| Compound | Space group | System | Method | Remark | Result |
|---|---|---|---|---|---|
| AgCu3 | Imma, orthorhombic | - | DFT-r2SCAN | - | lattice constant a 3.688 Å; lattice constant b 3.774 Å; lattice constant c 14.88 Å; density 9.574 g/cm³; mean distance to the nearest neighbour 2.551 Å; shortest distance between two atoms 2.482 Å |
| Hf3VS8 | P2/m | Nb substituting for Hf (site 1 of 3), 1 in 6 | r2SCAN+D3(BJ) | - | density of states within about 0.4 eV of the Fermi level 0.313 states/eV per atom; spin polarisation near the Fermi level 67.96 %; net spin moment of the cell 2.895 μB; largest spin moment on one atom 1.309 μB |
| Ta6Mo5Co | Immm | - | PBEsol+SOC | - | density of states within about 0.4 eV of the Fermi level 0.652 states/eV per atom |
| BeZn4Te5 | R3m, rhombohedral | substitutional Ga impurity at the Zn site (site 3 of 4), 1 in every 16 substituted | DFT-PBEsol | doubtful: the moment doesn't fit the electron count, so bands are partly filled on this k-mesh | net spin moment of the cell 0.556 μB; largest spin moment on one atom 0.123 μB |
| Ti2NbMo5 | I4/mmm, tetragonal | neutral Mo-on-Nb antisite defect, 32-atom supercell | rVV10 | - | density of states within about 0.4 eV of the Fermi level 0.985 states/eV per atom |
| ZrSn3S7Se | Pm, monoclinic | 2D sheet, 1 monolayer | rVV10 | - | formation energy -0.64 eV/atom |
| Cu2Sb3(10-11) surface | R-3c, rhombohedral | d_slab = 14.0 Å | SG4 | - | density of states within about 0.2 eV of the Fermi level 0.428 states/eV per atom |
| MoRh3Al2 | P4/mmm, tetragonal | - | DFT-HSE06 | - | density of states within about 0.2 eV of the Fermi level 0.192 states/eV per atom |
| HgZn2S3(110) surface | P21, monoclinic | d_slab = 11.4 Å | r2SCAN+D3(BJ) | - | surface energy 0.51 J/m2 |
| ordered Ga0.875Al0.125Se0.75S0.25 | P3m1, trigonal | - | r2SCAN+D3(BJ) | - | calculated widest gap near the Fermi level 1.420 eV; calculated gap between filled and empty levels 1.420 eV |
| Sc6WSb2 | P31m, trigonal | substitutional Mg impurity at the Sc site (11-fold site), 1 in every 18 substituted | optPBE-vdW | doubtful: it includes the strain energy of another functional's geometry | substitution energy 0.88 eV |
| ordered W0.75Mo0.25Ru3 | Pmm2, orthorhombic | neutral Ru vacancy defect (site 5 of 8), 32-atom cell, μ_i = μ_i(pure element) | DFT-PBEsol | - | formation energy 2.96 eV |
| VW3 | Immm, orthorhombic | - | PET-OMAD-S (machine-learned potential) | - | elastic constant C44 97.38 GPa; Poisson's ratio (Hill average) 0.334; longitudinal speed of sound in a polycrystal 4.894 km/s; transverse speed of sound in a polycrystal 2.443 km/s; elastic Debye temperature 330.6 K |
| PbCO2Cl | C2/m | P substituting for C, 1 in 8 | r2SCAN+rVV10 | doubtful: the cell's symmetry or starting geometry may have kept it from a lower structure | largest spin moment on one atom 0.087 μB |
| Si3C | P-3m1, trigonal | neutral Si vacancy defect (next to 4 Si), Si-rich limit, 32-atom supercell | DFT-r2SCAN | doubtful | formation energy 0.68 eV |
| MoCoPt14 | P4/mmm, tetragonal | neutral Pt vacancy defect (site 5 of 5), 32-atom supercell | DFT-r2SCAN | - | mean outward shift of the defect site's first shell of neighbours -0.065 Å; largest shift of a host atom 0.102 Å |
| InGa2As3 | Pmm2, orthorhombic | substitutional Be impurity at the Ga site (site 2 of 3), 1 in every 8 substituted | DFT-PBEsol | - | calculated widest gap near the Fermi level 0.250 eV; calculated gap between filled and empty levels 0.000 eV |
| CsTe | Pbam, orthorhombic | - | evGW0@PBEsol | - | calculated band gap 2.43 eV |
| CaCdI4 | C2/m | sheet, 2 layers | DFT (LDA) | doubtful | hole mass (harmonic mean over directions) 1.095 m_e |
| Nb5Ge | Cmmm | (010) surface, 20.3 Å film | DFT-PBEsol | - | surface energy 2.76 J/m2 |
| NiPdCu4Zn6 | I4/mmm, tetragonal | - | DFT-PBEsol | - | volume 12.5 Å³/atom |
| NiAs-type aluminium arsenide | - | substitutional Nb impurity at the Al site, 1 in every 36 substituted | DFT-r2SCAN | doubtful | substitution energy -0.13 eV |
| LaYInGa | P4mm, tetragonal | neutral La-on-Y antisite defect, 32-atom supercell | DFT-HSE06 | - | density of states within about 0.4 eV of the Fermi level 0.444 states/eV per atom |
| LaLuCr2CSi2 | Cmcm, orthorhombic | - | DFT-r2SCAN | - | density 6.803 g/cm³; mean distance to the nearest neighbour 2.263 Å; lattice constant a 5.588 Å; lattice constant b 15.19 Å; lattice constant c 5.591 Å; mean distance from La to its nearest neighbour 2.595 Å |
| ordered In0.8Ga0.2P0.6As0.4 | Imm2, orthorhombic | - | DFT-r2SCAN | - | mean electron effective mass 0.05 m_e |
| CoCuPt2NiAl5 | Amm2, orthorhombic | - | DFT-r2SCAN | - | mean distance from Cu to its 8 nearest neighbours 2.581 Å |
| InAsO4 | I41/amd | (110) surface, 9.7 Å film | DFT-HSE06 | - | ionization energy 9.06 eV |
| Zr2RuGa8 | P4/mmm, tetragonal | substitutional In impurity at the Ga site (site 2 of 3), 1 in every 32 substituted | PET-OMAD-S (machine-learned potential) | - | substitution energy 0.40 eV |
| CaNiSi2 | Cmcm, orthorhombic | - | PBEsol+DMFT | - | calculated band gap 0.00 eV |
| Hf2S3Se | P21/m | - | MGGAC | doubtful | mean electron effective mass 0.61 m_e |
| Ga5Al2As7 | I-4m2, tetragonal | neutral Al vacancy defect, 28-atom supercell | DFT-PBEsol | - | mean outward shift of the defect site's first shell of neighbours -0.206 Å; largest shift of a host atom 0.224 Å |
| AsP | - | substitutional Pb impurity at the As site in a sheet, 1 in every 16 substituted | PBEsol+D3(BJ) | doubtful: it includes the strain energy of another functional's geometry | substitution energy 1.14 eV |